Within r2SCAN, a Mo2Nb5Ta5(110) slab [C2/m, monoclinic] is found to have a surface energy of 2.75 J m-2.